Relaxed structures from a DFT study of In on P's site near the interface of Al2O3 on In-terminated InP(001)

They can include metastable forms and reference structures, such as a clean host or a free molecule. Learned potentials proposed many of the starting structures, and made any amorphous part.

A periodic cell (Al58H2In57O98P47, charge -2), relaxed in r2SCAN:
262
Lattice="11.8136 0 0 0 11.8136 0 0.3338 0.4991 31.6408" pbc="T T T"
In 6.443 5.742 0.011
In 0.495 0.116 0.082
In 9.058 3.135 0.071
O 7.941 10.933 0.089
In 11.315 6.706 0.16
In 2.866 3.169 0.281
In 6.101 0.161 0.412
In 8.909 9.335 0.995
In 3.029 9.174 1.074
P 4.543 4.747 1.578
P 7.457 1.84 1.71
In 10.553 4.673 1.697
P 7.317 7.549 1.775
P 1.652 1.587 1.888
P 1.429 7.516 1.865
P 10.682 10.819 1.944
P 4.675 10.703 2.051
In 8.995 0.4 3.234
In 5.959 3.302 3.175
In 3.076 6.108 3.218
In 0.203 3.124 3.285
In 8.876 6.1 3.266
In 3.086 0.294 3.45
In 6.026 9.029 3.394
In 0.122 9.14 3.384
P 7.56 10.61 4.733
P 4.598 1.811 4.808
P 10.441 1.775 4.84
P 1.665 4.638 4.793
P 7.376 4.698 4.82
P 4.469 7.605 4.813
P 10.379 7.647 4.781
P 1.607 10.591 4.884
In 6.056 0.255 6.205
In 8.922 3.247 6.23
In 0.106 6.15 6.156
In 0.066 0.259 6.269
In 3.102 3.226 6.301
In 5.953 6.154 6.292
In 3.053 9.098 6.31
In 8.986 9.145 6.255
P 1.576 1.738 7.74
P 7.488 1.734 7.747
P 10.436 4.707 7.708
P 1.546 7.611 7.742
P 7.468 7.666 7.725
P 4.555 10.611 7.731
P 4.523 4.691 7.825
P 10.43 10.598 7.783
In 3.047 0.253 9.186
In 8.953 0.264 9.214
In 6.017 3.2 9.218
In 11.893 3.214 9.174
In 3.014 6.158 9.22
In 8.96 6.185 9.161
In 5.999 9.122 9.2
In 11.894 9.094 9.2
P 4.511 1.735 10.687
P 10.438 1.735 10.694
P 1.521 4.702 10.694
P 7.496 4.71 10.672
P 4.524 7.622 10.684
P 10.425 7.624 10.701
P 1.543 10.597 10.673
P 7.473 10.59 10.694
In 6.011 0.278 12.135
In 3.012 3.222 12.111
In 8.969 3.239 12.123
In 2.992 9.075 12.087
In 8.935 9.094 12.142
In 11.885 0.238 12.174
In 6.016 6.162 12.157
In 11.876 6.151 12.193
P 4.487 10.553 13.502
P 1.521 1.795 13.617
P 7.488 1.789 13.595
P 4.504 4.673 13.605
P 10.37 10.568 13.649
P 10.418 4.659 13.684
P 7.518 7.599 13.674
P 1.537 7.656 13.659
In 3.047 0.254 14.913
In 6.005 9.175 14.98
In 8.931 0.312 15.083
In 5.958 3.19 15.081
In 3.016 6.126 15.061
In 11.778 9.035 15.139
In 11.856 3.193 15.199
In 8.962 6.088 15.198
P 1.425 10.749 16.377
P 4.644 1.484 16.454
P 4.62 7.594 16.455
P 7.288 10.778 16.475
P 1.573 4.711 16.606
P 10.414 1.653 16.687
P 7.435 4.58 16.659
P 10.5 7.458 16.765
In 2.978 9.126 17.452
In 8.82 9.128 17.546
In 3.032 2.93 17.65
In 6.319 6.433 17.969
In 0.328 0.41 18.191
In 8.843 2.997 18.183
In 6.027 0.353 18.447
O 1.489 7.957 18.352
In 0.476 6.164 18.469
O 7.293 8.112 18.598
O 1.495 2.018 18.781
O 7.76 1.404 19.131
O 4.411 3.311 19.151
H 9.598 4.078 19.304
O 2.638 10.161 19.306
O 8.582 10.255 19.356
O 4.28 0.673 19.74
O 3.314 5.973 19.662
Al 1.279 9.005 19.733
O 5.589 10.236 19.799
O 0.656 4.578 19.908
Al 7.103 9.298 19.912
Al 4.545 4.816 19.995
O 6.019 5.82 19.964
O 11.374 9.325 19.958
O 11.515 11.768 20.113
Al 1.073 2.901 20.234
Al 10.063 10.653 20.32
Al 3.939 10.841 20.319
O 11.684 6.925 20.609
Al 4.333 2.221 20.733
Al 7.911 1.408 20.94
O 11.35 2.454 20.981
O 6.199 2.166 21.099
Al 3.02 6.791 21.14
O 2.217 8.318 21.082
O 2.545 2.912 21.223
O 9.475 0.44 21.317
Al 0.378 5.476 21.395
O 7.098 8.225 21.367
Al 6.136 6.708 21.539
Al 10.912 8.317 21.473
O 4.694 4 21.579
O 9.518 9.521 21.581
O 8.473 3.048 21.677
Al 11.315 0.794 21.803
O 3.136 10.627 21.981
Al 10.196 3.243 22.115
Al 6.63 3.658 22.112
O 2.044 5.63 22.124
O 4.473 6.889 22.127
O 7.242 11.93 22.098
O 4.223 1.146 22.317
O 10.847 4.873 22.387
O 1.188 0.888 22.527
O 6.847 5.42 22.54
Al 2.997 4.056 22.589
O 9.805 7.363 22.608
O 0.284 9.04 22.642
Al 2.104 9.236 22.618
Al 8.414 8.546 22.654
Al 5.896 1.04 22.792
Al 8.886 11.502 22.993
Al 2.801 12.116 22.978
O 10.781 11.438 23.186
O 10.908 2.273 23.416
O 6.426 2.648 23.549
Al 10.155 6 23.645
O 1.531 3.708 23.746
O 2.811 8.078 23.776
O 8.462 9.962 23.823
Al 0.977 2.017 23.942
O 4.073 4.715 23.872
Al 3.727 6.53 23.992
O 7.546 7.673 23.984
Al 11.702 10.192 23.957
O 8.749 1.106 24.12
Al 7.122 5.996 24.246
O 1.712 10.303 24.223
O 8.837 5.163 24.43
O 6.092 0.396 24.543
O 2.729 1.213 24.514
O 11.628 6.327 24.59
Al 7.246 1.716 24.782
O 5.246 6.828 24.834
Al 1.094 5.075 24.877
Al 10.208 1.636 25.093
Al 2.307 8.937 25.252
Al 8.087 8.926 25.252
O 11.995 1.399 25.376
Al 4.95 4.503 25.392
O 6.686 4.735 25.409
O 2.521 5.944 25.367
O 10.902 9.522 25.362
O 6.271 9.527 25.52
O 9.359 7.556 25.748
Al 8.43 4.117 25.904
Al 11.27 7.726 25.885
Al 3.648 1.34 26.038
O 10.141 3.316 25.984
Al 5.316 8.146 26.038
Al 6.033 11.203 26.018
O 4.561 2.905 26.104
O 7.756 2.48 26.216
O 9.661 0.454 26.449
O 0.982 4.231 26.443
O 1.146 8.282 26.379
O 3.637 8.698 26.357
O 4.507 11.741 26.67
O 8.48 9.732 26.822
Al 10.182 10.511 26.818
Al 0.712 0.937 26.953
O 4.401 5.278 26.985
Al 2.538 5.029 27.175
O 11.01 6.464 27.197
Al 9.246 6.628 27.248
O 6.464 7.442 27.227
O 12.038 11.129 27.151
O 2.351 1.376 27.265
Al 11.356 3.571 27.27
O 8.544 5.042 27.437
O 6.888 12.05 27.364
Al 8.36 1.28 27.588
Al 2.517 8.027 27.754
Al 4.743 3.567 27.886
O 11.507 1.948 28.001
O 1.83 6.377 28.11
Al 7.533 8.893 28.191
Al 5.471 6.3 28.266
O 10.71 9.446 28.281
O 3.014 3.712 28.358
O 4.072 7.494 28.54
O 5.921 9.704 28.525
Al 5.354 12.032 28.521
O 4.839 1.969 28.569
O 6.048 4.595 28.62
Al 11.987 6.12 28.613
O 8.742 7.522 28.615
O 8.42 2.669 28.732
Al 0.363 10.298 28.683
O 1.935 9.45 28.846
Al 3.043 1.785 28.912
Al 7.772 4.246 28.91
O 11.655 4.389 28.859
O 9.215 12.141 29.001
O 3.652 11.824 29.276
Al 10.727 1.123 29.4
Al 5.093 8.542 29.547
Al 9.898 8.514 29.583
O 11.357 7.239 29.731
O 8.34 9.601 29.656
O 11.82 11.597 29.843
O 6.075 7.104 29.9
Al 2.945 10.436 29.993
Al 8.048 11.267 30
O 6.427 12.009 30.005
O 1.755 1.997 30.111
Al 0.634 3.396 30.186
O 8.001 4.851 30.57
O 11 2.331 30.691
O 4.121 9.331 30.723
H 4.433 2.748 31.044
O 1.478 4.543 31.164
O 10.381 8.845 31.262
O 2.111 10.822 31.47

A periodic cell (Al58H2In57O98P47), relaxed in r2SCAN:
262
Lattice="11.8136 0 0 0 11.8136 0 0.3338 0.4991 31.6408" pbc="T T T"
H 4.301 1.615 0.029
In 8.958 3.034 -0.001
O 7.761 10.969 0.126
In 11.178 6.948 0.225
In 0.298 11.793 0.192
In 5.808 0.331 0.308
In 2.717 2.842 0.388
In 8.728 9.369 0.937
In 3.029 9.17 1.042
In 10.936 4.451 1.258
P 4.444 4.592 1.433
P 7.432 1.766 1.668
P 7.394 7.37 1.74
P 1.43 7.49 1.815
P 1.451 1.442 2.029
P 10.566 10.702 1.992
P 4.719 10.619 2.052
In 5.952 3.243 3.086
In 3.043 5.991 3.133
In 8.918 0.353 3.232
In 9.032 6.168 3.307
In 6.048 8.914 3.383
In 0.166 9.106 3.37
In 3.114 0.196 3.459
In 0.051 3.077 3.453
P 7.507 4.612 4.66
P 4.47 7.466 4.731
P 7.551 10.516 4.71
P 4.627 1.764 4.752
P 1.661 4.569 4.766
P 10.495 7.595 4.797
P 10.372 1.646 4.889
P 1.638 10.51 4.886
In 6.056 0.187 6.184
In 0.173 6.064 6.216
In 6.046 6.08 6.194
In 8.988 9.083 6.25
In 0.104 0.177 6.285
In 3.129 3.149 6.273
In 8.917 3.177 6.267
In 3.094 8.989 6.281
P 1.601 1.686 7.711
P 7.478 1.662 7.727
P 4.594 4.633 7.727
P 10.448 4.645 7.692
P 1.588 7.552 7.739
P 7.488 7.591 7.681
P 4.564 10.537 7.683
P 10.452 10.517 7.757
In 3.07 0.19 9.168
In 8.976 0.206 9.197
In 6.027 3.146 9.209
In 0.106 3.158 9.171
In 3.089 6.09 9.183
In 8.986 6.135 9.16
In 0.107 9.032 9.208
In 6.02 9.068 9.173
P 1.566 4.656 10.644
P 7.52 4.654 10.636
P 4.554 7.571 10.646
P 1.566 10.551 10.645
P 4.522 1.683 10.657
P 10.456 1.688 10.66
P 10.443 7.572 10.687
P 7.488 10.54 10.653
In 6.036 0.235 12.115
In 3.034 3.181 12.097
In 8.995 3.198 12.115
In 6.058 6.123 12.128
In 3.016 9.023 12.066
In 8.949 9.06 12.131
In 11.91 0.203 12.154
In 11.921 6.1 12.173
P 4.506 10.512 13.467
P 7.508 1.75 13.571
P 1.534 1.768 13.594
P 4.553 4.63 13.558
P 1.553 7.626 13.633
P 7.522 7.571 13.641
P 10.389 10.55 13.605
P 10.435 4.639 13.662
In 3.064 12.027 14.878
In 3.094 6.122 14.996
In 6.028 9.155 14.972
In 8.947 0.269 15.069
In 5.994 3.164 15.074
In 11.743 8.99 15.121
In 11.83 3.139 15.182
In 9.024 6.135 15.192
P 1.411 10.74 16.327
P 4.705 1.399 16.418
P 1.718 4.587 16.496
P 4.615 7.599 16.459
P 7.318 10.74 16.469
P 7.478 4.573 16.62
P 10.418 1.614 16.688
P 10.565 7.436 16.766
In 2.979 9.174 17.445
In 8.866 9.084 17.531
In 3.08 2.776 17.635
In 6.353 6.416 17.925
In 0.355 0.372 18.192
In 8.847 2.978 18.171
O 1.51 7.951 18.33
In 6.05 0.303 18.448
In 1.2 5.956 18.524
O 7.302 8.096 18.576
O 1.489 2.009 18.8
O 7.743 1.4 19.137
O 4.367 3.338 19.153
H 9.573 4.017 19.339
O 2.573 10.19 19.293
O 8.558 10.25 19.341
O 4.279 0.691 19.741
O 3.17 5.969 19.686
Al 1.23 8.953 19.741
O 5.559 10.231 19.763
O 5.91 5.891 19.928
Al 7.085 9.291 19.874
O 11.333 9.33 19.925
O 0.654 4.561 19.971
Al 4.485 4.839 19.994
O 11.494 11.772 20.108
Al 1.07 2.875 20.27
Al 10.034 10.655 20.298
Al 3.899 10.856 20.297
Al 4.331 2.241 20.738
O 11.856 7.026 20.721
Al 7.898 1.433 20.942
O 11.34 2.457 21.018
O 6.19 2.209 21.104
O 2.28 8.393 21.08
O 2.541 2.918 21.249
Al 2.982 6.833 21.201
O 9.459 0.459 21.32
Al 0.377 5.512 21.427
O 7.089 8.246 21.353
Al 6.117 6.737 21.517
Al 10.925 8.352 21.487
O 4.671 4.045 21.577
O 9.522 9.556 21.592
O 8.463 3.071 21.692
Al 11.299 0.78 21.776
O 3.128 10.691 21.981
Al 10.184 3.269 22.13
Al 6.636 3.689 22.111
O 4.461 6.902 22.125
O 7.23 11.979 22.125
O 2.051 5.646 22.175
O 4.219 1.205 22.335
O 10.832 4.906 22.382
O 1.159 0.92 22.54
O 6.849 5.456 22.517
Al 2.995 4.067 22.61
O 9.802 7.398 22.61
Al 8.407 8.583 22.642
O 0.293 9.129 22.628
Al 2.109 9.301 22.616
Al 5.888 1.09 22.81
Al 2.791 0.364 22.976
Al 8.873 11.548 23.005
O 10.765 11.5 23.212
O 10.879 2.363 23.48
O 6.424 2.701 23.564
Al 10.156 6.033 23.637
O 1.521 3.74 23.773
O 2.791 8.109 23.772
O 8.449 9.999 23.82
Al 0.928 2.063 23.939
O 4.061 4.745 23.888
Al 3.707 6.558 23.989
O 7.536 7.71 23.982
Al 11.703 10.251 23.957
O 8.733 1.133 24.169
Al 7.137 6.026 24.224
O 1.712 10.345 24.241
O 8.844 5.197 24.434
O 2.715 1.256 24.523
O 6.062 0.46 24.568
O 11.616 6.362 24.608
Al 7.231 1.77 24.809
O 5.223 6.859 24.833
Al 1.081 5.108 24.891
Al 10.195 1.694 25.119
Al 2.291 8.969 25.249
Al 8.071 8.97 25.24
O 11.982 1.454 25.398
Al 4.957 4.572 25.393
O 6.693 4.793 25.415
O 2.505 5.984 25.394
O 10.898 9.568 25.361
O 6.253 9.579 25.516
O 9.349 7.605 25.755
Al 8.432 4.168 25.914
Al 11.255 7.765 25.886
Al 3.646 1.408 26.024
Al 5.301 8.19 26.015
Al 6.022 11.252 26.026
O 4.567 2.968 26.122
O 10.135 3.36 26.052
O 7.747 2.538 26.249
O 1.133 8.322 26.394
O 3.623 8.739 26.356
O 9.672 0.517 26.508
O 0.967 4.296 26.481
O 4.505 11.822 26.705
O 8.465 9.787 26.812
Al 10.168 10.555 26.796
Al 0.729 0.986 26.948
O 4.403 5.345 26.989
O 12.046 11.18 27.14
Al 2.525 5.109 27.177
O 10.987 6.519 27.231
O 6.447 7.501 27.221
O 2.355 1.465 27.274
Al 11.366 3.619 27.311
Al 9.221 6.684 27.251
O 6.882 12.111 27.366
O 8.53 5.094 27.452
Al 8.351 1.331 27.612
Al 2.507 8.073 27.752
Al 4.74 3.645 27.879
O 11.571 1.999 28.061
O 1.802 6.435 28.155
Al 7.501 8.956 28.17
Al 5.455 6.362 28.25
O 10.699 9.499 28.269
O 3.017 3.805 28.369
O 4.052 7.536 28.546
O 5.893 9.758 28.501
Al 5.314 12.113 28.488
O 4.838 2.069 28.624
O 6.038 4.663 28.64
Al 11.953 6.188 28.647
O 8.71 7.585 28.613
Al 0.377 10.318 28.64
O 8.434 2.718 28.787
Al 3.05 1.887 28.899
Al 7.758 4.294 28.899
O 11.671 4.436 28.933
O 1.938 9.493 28.852
O 9.191 12.18 29.056
O 3.599 11.921 29.279
Al 10.741 1.096 29.375
Al 5.069 8.607 29.524
Al 9.853 8.595 29.554
O 8.297 9.662 29.657
O 11.292 7.278 29.793
O 11.892 11.623 29.82
O 6.055 7.171 29.899
Al 2.915 10.521 29.992
Al 7.973 11.324 30.023
O 6.366 12.061 29.962
O 1.967 2.267 30.276
Al 0.562 3.397 30.252
O 7.968 4.861 30.581
O 11.054 2.219 30.725
O 4.107 9.413 30.7
O 10.35 9.032 31.217
O 2.1 10.869 31.503
O 1.132 4.435 31.558
In 6.673 6.187 31.59

A periodic cell (Al58H2In57O98P47, charge +2), relaxed in r2SCAN:
262
Lattice="11.8136 0 0 0 11.8136 0 0.3338 0.4991 31.6408" pbc="T T T"
In 0.385 0.033 0.072
O 7.799 10.966 0.14
In 5.907 0.359 0.307
In 2.832 2.839 0.302
In 8.856 9.407 0.93
In 11.223 4.383 1.057
In 3.055 9.09 1.093
P 4.504 4.606 1.406
P 7.536 1.861 1.606
P 7.471 7.426 1.674
P 1.376 7.41 1.881
P 10.657 10.793 1.949
P 1.509 1.484 1.951
P 4.681 10.664 2.004
In 5.988 3.244 3.065
In 8.971 0.417 3.201
In 3.192 5.938 3.169
In 6.092 9.001 3.333
In 0.125 9.167 3.39
In 3.103 0.231 3.475
In 0.216 3.175 3.463
In 8.803 6.309 3.506
P 4.65 1.783 4.731
P 7.451 4.6 4.72
P 4.513 7.546 4.688
P 7.595 10.581 4.669
P 10.429 1.76 4.812
P 1.74 4.646 4.815
P 10.496 7.616 4.802
P 1.641 10.532 4.879
In 6.081 0.215 6.189
In 6.014 6.126 6.237
In 0.11 0.241 6.266
In 3.177 3.155 6.308
In 8.958 3.199 6.294
In 0.183 6.105 6.265
In 3.114 9.029 6.292
In 8.988 9.137 6.266
P 1.615 1.711 7.706
P 7.501 1.687 7.721
P 10.464 4.674 7.709
P 1.614 7.594 7.743
P 7.494 7.63 7.674
P 4.589 10.569 7.678
P 10.467 10.573 7.733
P 4.596 4.666 7.753
In 3.083 0.211 9.182
In 8.983 0.228 9.219
In 0.122 3.176 9.199
In 6.051 3.172 9.228
In 3.087 6.118 9.224
In 8.983 6.165 9.18
In 0.118 9.08 9.21
In 6.027 9.094 9.198
P 4.536 1.707 10.652
P 10.467 1.7 10.669
P 1.571 4.675 10.661
P 7.522 4.685 10.65
P 4.565 7.597 10.662
P 10.455 7.608 10.671
P 1.577 10.578 10.65
P 7.501 10.559 10.664
In 6.038 0.253 12.131
In 3.042 3.191 12.118
In 8.997 3.21 12.125
In 3.022 9.049 12.09
In 8.962 9.07 12.148
In 11.916 0.213 12.185
In 6.048 6.136 12.171
In 11.913 6.127 12.183
P 4.514 10.535 13.481
P 1.544 1.775 13.603
P 7.507 1.766 13.575
P 4.53 4.649 13.589
P 1.56 7.635 13.636
P 10.396 10.547 13.63
P 10.446 4.641 13.655
P 7.543 7.58 13.659
In 3.073 12.046 14.912
In 6.026 9.159 14.983
In 8.95 0.287 15.08
In 5.981 3.169 15.087
In 3.042 6.108 15.057
In 11.8 9.016 15.14
In 11.871 3.175 15.199
In 8.991 6.068 15.193
P 4.633 7.581 16.446
P 1.447 10.733 16.361
P 4.656 1.47 16.452
P 7.304 10.766 16.467
P 7.461 4.566 16.645
P 1.591 4.694 16.588
P 10.426 1.634 16.673
P 10.515 7.446 16.753
In 2.993 9.113 17.462
In 8.83 9.112 17.55
In 3.037 2.912 17.652
In 6.338 6.416 17.961
In 0.348 0.395 18.182
In 8.851 2.972 18.18
O 1.485 7.959 18.343
In 6.023 0.342 18.456
In 0.503 6.155 18.451
O 7.292 8.105 18.593
O 1.486 2.019 18.781
O 7.741 1.408 19.146
O 4.403 3.318 19.156
H 9.605 4.043 19.309
O 2.619 10.172 19.298
O 8.563 10.256 19.352
O 3.292 5.984 19.663
Al 1.259 9.006 19.724
O 4.276 0.684 19.756
O 5.575 10.243 19.785
O 0.641 4.589 19.903
Al 7.087 9.297 19.898
O 11.353 9.337 19.942
Al 4.527 4.83 19.989
O 6.003 5.832 19.961
O 11.491 11.779 20.101
Al 1.061 2.912 20.228
Al 10.041 10.659 20.306
Al 3.921 10.85 20.312
O 11.689 6.951 20.611
Al 4.317 2.238 20.734
Al 7.895 1.429 20.952
O 11.345 2.467 21.003
O 6.183 2.187 21.127
Al 3.008 6.811 21.136
O 2.213 8.341 21.079
O 2.527 2.931 21.225
O 9.46 0.458 21.33
Al 0.376 5.496 21.384
O 7.087 8.242 21.371
Al 6.122 6.726 21.527
Al 10.901 8.334 21.464
O 4.677 4.03 21.586
O 9.515 9.547 21.592
O 8.456 3.073 21.69
Al 11.301 0.79 21.768
O 3.117 10.658 21.984
Al 10.182 3.272 22.108
Al 6.622 3.69 22.112
O 2.036 5.654 22.137
O 4.46 6.906 22.137
O 7.233 11.977 22.15
O 4.201 1.196 22.34
O 10.848 4.899 22.387
O 1.159 0.915 22.538
O 6.837 5.45 22.546
Al 2.993 4.077 22.577
O 9.797 7.39 22.623
O 0.272 9.07 22.631
Al 2.092 9.26 22.607
Al 8.404 8.575 22.65
Al 5.877 1.099 22.8
Al 8.871 11.543 23.01
Al 2.782 12.15 22.973
O 10.765 11.493 23.22
O 10.869 2.35 23.457
O 6.415 2.706 23.578
Al 10.152 6.014 23.632
O 1.529 3.739 23.76
O 2.791 8.094 23.779
O 8.454 9.994 23.836
Al 0.925 2.069 23.913
O 4.048 4.736 23.89
Al 11.683 10.214 23.937
Al 3.728 6.555 23.963
O 7.536 7.704 24.001
O 8.724 1.124 24.191
Al 7.117 6.023 24.239
O 1.685 10.317 24.233
O 8.832 5.195 24.445
O 2.713 1.203 24.538
O 6.038 0.47 24.587
O 11.598 6.343 24.637
Al 7.22 1.772 24.815
O 5.229 6.849 24.847
Al 1.093 5.108 24.872
Al 10.196 1.695 25.096
Al 2.283 8.957 25.238
Al 8.074 8.953 25.245
O 11.982 1.513 25.395
Al 4.942 4.519 25.389
O 6.676 4.779 25.433
O 2.509 5.976 25.41
O 10.882 9.54 25.354
O 6.259 9.567 25.537
O 9.341 7.592 25.788
Al 8.41 4.163 25.904
Al 11.244 7.746 25.892
Al 3.665 1.342 26.015
O 10.107 3.35 26.047
Al 5.299 8.181 26.011
Al 6.038 11.243 26.022
O 4.554 2.921 26.142
O 7.725 2.528 26.276
O 1.13 8.306 26.4
O 3.616 8.724 26.359
O 9.687 0.518 26.522
O 0.968 4.275 26.461
O 4.52 11.765 26.741
O 8.457 9.772 26.83
Al 10.15 10.543 26.754
Al 0.744 0.99 26.91
O 4.383 5.284 27.008
O 12.064 11.176 27.052
Al 2.514 5.059 27.167
O 2.379 1.381 27.282
Al 11.355 3.621 27.269
O 10.987 6.545 27.294
Al 9.22 6.672 27.273
O 6.432 7.501 27.253
O 6.9 12.076 27.388
O 8.515 5.088 27.451
Al 8.353 1.323 27.611
Al 2.508 8.001 27.699
Al 4.711 3.578 27.898
O 11.621 2.017 28.062
Al 5.438 6.316 28.238
O 1.812 6.386 28.161
Al 7.489 8.939 28.179
O 10.709 9.498 28.237
O 2.975 3.736 28.406
O 4.043 7.507 28.544
Al 0.391 10.325 28.533
Al 5.338 12.018 28.502
O 4.823 1.986 28.641
O 5.88 9.767 28.557
O 6.014 4.61 28.655
Al 11.973 6.182 28.683
O 8.734 7.571 28.652
O 8.466 2.711 28.822
Al 3.06 1.763 28.898
Al 7.744 4.279 28.87
O 11.648 4.432 28.902
O 1.879 9.388 28.873
O 9.208 12.168 29.067
Al 10.756 1.088 29.335
O 3.592 11.812 29.351
Al 5.066 8.562 29.526
Al 9.854 8.638 29.54
O 8.294 9.644 29.679
O 11.947 11.625 29.735
O 6.054 7.139 29.892
O 11.44 7.304 29.901
Al 2.891 10.39 29.984
Al 7.997 11.314 30.033
O 6.389 12.044 29.984
Al 0.652 3.329 30.082
O 1.963 2.094 30.275
O 7.994 4.9 30.53
O 11.109 2.215 30.691
O 4.069 9.304 30.735
O 10.49 9.246 31.104
O 1.294 4.418 31.336
In 0.54 8.46 31.362
O 1.843 10.467 31.445
In 9.367 3.599 31.479
H 4.69 2.182 31.585
In 6.722 6.201 31.573
